Computed values

According to DFT (r2SCAN), tetragonal Co2MnIn [P4/mmm] has an unscreened Drude plasma frequency ħω_p of 3.20 eV, a smallest eigenvalue of the unscreened plasma frequency tensor of 1.41 eV, a lowest plasmon frequency of 13.48 eV, a solar absorptance of an opaque sample of 47 %, a visible light transmittance of a 10 nm film of 26 % and a hyperbolic spectral bandwidth Δ(ħω) of 0.01 eV.
According to DFT (r2SCAN), cubic ScHfNiRh [F-43m] has an unscreened Drude plasma frequency ħω_p of 5.76 eV, a lowest plasmon frequency of 12.28 eV, a localized surface plasmon resonance quality factor −ε_1/ε_2 at 633 nm of 0.12, a solar absorptance of an opaque sample of 43 %, a visible light transmittance of a 10 nm film of 45 % and an average interband ε₂ between 800 and 2500 nm of 17.
At the r2SCAN+rVV10 level, HgSbAs [R3m] shows an unscreened Drude plasma frequency ħω_p of 2.55 eV, a smallest eigenvalue of the unscreened plasma frequency tensor of 2.39 eV, a lowest plasmon frequency of 0.59 eV, an interband absorption onset energy of 0.82 eV, an above-plasmon transparency window width of 0.23 eV and a solar absorptance of an opaque sample of 56 %.
According to DFT (r2SCAN), HfNbAl2 [P4/mmm] has an unscreened Drude plasma frequency ħω_p of 5.65 eV, a smallest eigenvalue of the unscreened plasma frequency tensor of 5.56 eV, a lowest plasmon frequency of 17.29 eV, a localized surface plasmon resonance quality factor −ε_1/ε_2 at 633 nm of 0.35, a solar absorptance of an opaque sample of 40 % and a visible light transmittance of a 10 nm film of 32 %.
According to DFT (r2SCAN), tetragonal YPdAuSi2 [I-4m2] has an unscreened Drude plasma frequency ħω_p of 5.46 eV, a smallest eigenvalue of the unscreened plasma frequency tensor of 4.98 eV, a lowest plasmon frequency of 15.13 eV, a localized surface plasmon resonance quality factor −ε_1/ε_2 at 633 nm of 0.05, a solar absorptance of an opaque sample of 44 % and a visible light transmittance of a 10 nm film of 34 %.
According to DFT (r2SCAN), orthorhombic Ta2NbP [Cmcm] has an unscreened Drude plasma frequency ħω_p of 3.93 eV, a smallest eigenvalue of the unscreened plasma frequency tensor of 3.87 eV, a lowest plasmon frequency of 21.50 eV, a solar absorptance of an opaque sample of 41 %, a visible light transmittance of a 10 nm film of 20 % and a hyperbolic spectral bandwidth Δ(ħω) of 0.00 eV.
According to DFT (r2SCAN), tetragonal V3Co4Ga [P4/mmm] has an unscreened Drude plasma frequency ħω_p of 2.00 eV, a smallest eigenvalue of the unscreened plasma frequency tensor of 1.65 eV, a lowest plasmon frequency of 16.52 eV, a solar absorptance of an opaque sample of 44 %, a visible light transmittance of a 10 nm film of 12 % and a hyperbolic spectral bandwidth Δ(ħω) of 0.00 eV.
According to DFT (r2SCAN), cubic CaZn2 [Fd-3m] has an unscreened Drude plasma frequency ħω_p of 6.08 eV, a lowest plasmon frequency of 11.56 eV, a localized surface plasmon resonance quality factor −ε_1/ε_2 at 633 nm of 2.1, a solar absorptance of an opaque sample of 23 %, a visible light transmittance of a 10 nm film of 37 % and an average interband ε₂ between 800 and 2500 nm of 34.
At the DFT (r2SCAN) level, cubic ScNi4Bi [F-43m] shows an unscreened Drude plasma frequency ħω_p of 2.30 eV, a lowest plasmon frequency of 14.31 eV, a localized surface plasmon resonance quality factor −ε_1/ε_2 at 633 nm of 0.11, a solar absorptance of an opaque sample of 37 %, a visible light transmittance of a 10 nm film of 14 % and an average interband ε₂ between 800 and 2500 nm of 47.
At the DFT (r2SCAN) level, monoclinic BaCuZn4 [C2/m] shows an unscreened Drude plasma frequency ħω_p of 4.02 eV, a smallest eigenvalue of the unscreened plasma frequency tensor of 2.22 eV, a lowest plasmon frequency of 9.80 eV, a localized surface plasmon resonance quality factor −ε_1/ε_2 at 633 nm of 0.38, a solar absorptance of an opaque sample of 34 % and a visible light transmittance of a 10 nm film of 23 %.
At the DFT (r2SCAN) level, tetragonal ordered Ba0.8Sr0.2Zn [P4/mmm] shows an unscreened Drude plasma frequency ħω_p of 4.31 eV, a smallest eigenvalue of the unscreened plasma frequency tensor of 3.72 eV, a lowest plasmon frequency of 8.61 eV, a localized surface plasmon resonance quality factor −ε_1/ε_2 at 633 nm of 0.39, a solar absorptance of an opaque sample of 34 % and a visible light transmittance of a 10 nm film of 35 %.
At the DFT (r2SCAN) level, SrPdGa2Si [Imm2] shows an unscreened Drude plasma frequency ħω_p of 4.88 eV, a smallest eigenvalue of the unscreened plasma frequency tensor of 4.62 eV, a lowest plasmon frequency of 13.76 eV, a solar absorptance of an opaque sample of 46 %, a visible light transmittance of a 10 nm film of 23 % and a hyperbolic spectral bandwidth Δ(ħω) of 0.00 eV.
At the DFT (r2SCAN) level, trigonal Y2ScPd3 [P-3m1] shows an unscreened Drude plasma frequency ħω_p of 5.64 eV, a smallest eigenvalue of the unscreened plasma frequency tensor of 5.34 eV, a lowest plasmon frequency of 10.99 eV, a localized surface plasmon resonance quality factor −ε_1/ε_2 at 633 nm of 0.82, a solar absorptance of an opaque sample of 39 % and a visible light transmittance of a 10 nm film of 51 %.
At the DFT (r2SCAN) level, tetragonal Y2RhIr [P4/mmm] shows an unscreened Drude plasma frequency ħω_p of 3.72 eV, a smallest eigenvalue of the unscreened plasma frequency tensor of 3.63 eV, a lowest plasmon frequency of 10.77 eV, a localized surface plasmon resonance quality factor −ε_1/ε_2 at 633 nm of 0.77, a solar absorptance of an opaque sample of 37 % and a visible light transmittance of a 10 nm film of 47 %.
At the DFT (r2SCAN) level, hexagonal MgIn5 [P-6m2] shows an unscreened Drude plasma frequency ħω_p of 8.41 eV, a smallest eigenvalue of the unscreened plasma frequency tensor of 8.03 eV, a lowest plasmon frequency of 11.10 eV, a localized surface plasmon resonance quality factor −ε_1/ε_2 at 633 nm of 3.3, a solar absorptance of an opaque sample of 8 % and a visible light transmittance of a 10 nm film of 15 %.
According to DFT (r2SCAN), monoclinic Sr2AgSn3 [Cm] has an unscreened Drude plasma frequency ħω_p of 3.02 eV, a smallest eigenvalue of the unscreened plasma frequency tensor of 1.97 eV, a lowest plasmon frequency of 11.82 eV, a solar absorptance of an opaque sample of 44 %, a visible light transmittance of a 10 nm film of 21 % and a hyperbolic spectral bandwidth Δ(ħω) of 0.00 eV.
At the DFT (r2SCAN) level, trigonal Ni2RhSb6 [P-31m] shows an unscreened Drude plasma frequency ħω_p of 3.34 eV, a smallest eigenvalue of the unscreened plasma frequency tensor of 2.76 eV, a lowest plasmon frequency of 16.49 eV, a solar absorptance of an opaque sample of 39 %, a visible light transmittance of a 10 nm film of 9 % and a hyperbolic spectral bandwidth Δ(ħω) of 0.00 eV.
At the DFT (r2SCAN) level, Hf8Pd3Cu [P4/mmm] shows an unscreened Drude plasma frequency ħω_p of 3.77 eV, a smallest eigenvalue of the unscreened plasma frequency tensor of 2.60 eV, a lowest plasmon frequency of 13.37 eV, a localized surface plasmon resonance quality factor −ε_1/ε_2 at 633 nm of 0.01, a solar absorptance of an opaque sample of 42 % and a visible light transmittance of a 10 nm film of 20 %.
At the DFT (r2SCAN) level, tetragonal CaAgAl6 [P4/mmm] shows an unscreened Drude plasma frequency ħω_p of 4.34 eV, a smallest eigenvalue of the unscreened plasma frequency tensor of 3.64 eV, a lowest plasmon frequency of 12.99 eV, a solar absorptance of an opaque sample of 39 %, a visible light transmittance of a 10 nm film of 11 % and a hyperbolic spectral bandwidth Δ(ħω) of 0.00 eV.
At the DFT (r2SCAN) level, orthorhombic Cu4AgZn2 [Immm] shows an unscreened Drude plasma frequency ħω_p of 7.67 eV, a smallest eigenvalue of the unscreened plasma frequency tensor of 6.39 eV, a lowest plasmon frequency of 10.78 eV, a localized surface plasmon resonance quality factor −ε_1/ε_2 at 633 nm of 1.5, a solar absorptance of an opaque sample of 21 % and a visible light transmittance of a 10 nm film of 38 %.
At the DFT (r2SCAN) level, Ca3Zn2In4 [C2/m] shows an unscreened Drude plasma frequency ħω_p of 3.37 eV, a smallest eigenvalue of the unscreened plasma frequency tensor of 2.84 eV, a lowest plasmon frequency of 11.73 eV, a localized surface plasmon resonance quality factor −ε_1/ε_2 at 633 nm of 0.36, a solar absorptance of an opaque sample of 40 % and a visible light transmittance of a 10 nm film of 23 %.
At the DFT (r2SCAN) level, trigonal Zr3IrZn2 [P-3m1] shows an unscreened Drude plasma frequency ħω_p of 3.14 eV, a lowest plasmon frequency of 15.21 eV, a localized surface plasmon resonance quality factor −ε_1/ε_2 at 633 nm of 0.10, a solar absorptance of an opaque sample of 42 %, a visible light transmittance of a 10 nm film of 23 % and a hyperbolic spectral bandwidth Δ(ħω) of 0.00 eV.
At the DFT (r2SCAN) level, cubic ZrRu3B [Pm-3m] shows an unscreened Drude plasma frequency ħω_p of 4.57 eV, a lowest plasmon frequency of 13.88 eV, a solar absorptance of an opaque sample of 50 %, a visible light transmittance of a 10 nm film of 25 % and an average interband ε₂ between 800 and 2500 nm of 20.
According to DFT (r2SCAN), orthorhombic MgIrCuZn [Pmmm] has an unscreened Drude plasma frequency ħω_p of 5.72 eV, a smallest eigenvalue of the unscreened plasma frequency tensor of 5.20 eV, a lowest plasmon frequency of 17.05 eV, a localized surface plasmon resonance quality factor −ε_1/ε_2 at 633 nm of 0.26, a solar absorptance of an opaque sample of 37 % and a visible light transmittance of a 10 nm film of 30 %.